compound & space group & method & remark & electron band mass [m0] \\
\hline
Si3GeN4SeO & P1 & DFT (PBE) & doubtful & 0.73 \\